DFT results

Task: estimate the harmonic transition-state theory on optB88-vdW//rev-vdW-DF2 result for the surface reaction SiF4(a) → SiF3(a) + F(a) on the Si termination of hexagonal MoSi2(10-11) (remark: the same calculation in rev-vdW-DF2 missed its lab check on barriers).
Answer: decadic logarithm of the forward rate coefficient in s⁻¹ at 200 °C 1.6, decadic logarithm of the forward rate coefficient in s⁻¹ at 300 °C 3.4, decadic logarithm of the forward rate coefficient in s⁻¹ at 400 °C 4.6, log10 of the reverse rate constant in s⁻¹ at 300 °C, per site at unit coverages 1.8 and log10 γ at 300 °C, γ = reaction probability per gas-surface collision -9.2

Task: estimate the harmonic transition-state theory on RPBE//rev-vdW-DF2 result for Rh(CH2CHCH)* → Rh* + CH2CHCH* on the Rh(111) surface.
Answer: decadic logarithm of the forward rate coefficient in s⁻¹ at 200 °C 6.5, decadic logarithm of the forward rate coefficient in s⁻¹ at 300 °C 7.6, decadic logarithm of the forward rate coefficient in s⁻¹ at 400 °C 8.4 and log10 of the reverse rate constant in s⁻¹ at 300 °C, per site at unit coverages 11.1

Q: What does harmonic transition-state theory on r2SCAN+rVV10//rev-vdW-DF2 give for the loss of one H atom from adsorbed H2O to the Ru(0001) surface, leaving OH* and H*, at an oxygen precoverage of 11.8 atoms per nm² (periodic surface cell of 1.02 square nanometres) (remark: the same calculation in rev-vdW-DF2 missed its lab check on clean surfaces' barriers; the layer rearranges into a higher form than its reference, and a lower one may exist)?
A: The decadic logarithm of the forward rate coefficient in s⁻¹ at 200 °C is 2.0, the decadic logarithm of the forward rate coefficient in s⁻¹ at 300 °C is 3.9 and the decadic logarithm of the forward rate coefficient in s⁻¹ at 400 °C is 5.3.

Q: What does harmonic transition-state theory on r2SCAN+rVV10//rev-vdW-DF2 give for the reaction NH2* → NH* + H* on Mo(111) (remark: the same calculation in rev-vdW-DF2 missed its lab check on barriers)?
A: The decadic logarithm of the forward rate coefficient in s⁻¹ at 200 °C is 3.2, the decadic logarithm of the forward rate coefficient in s⁻¹ at 300 °C is 4.9, the decadic logarithm of the forward rate coefficient in s⁻¹ at 400 °C is 6.1 and the log10 of the reverse rate constant in s⁻¹ at 300 °C, per site at unit coverages is 1.3.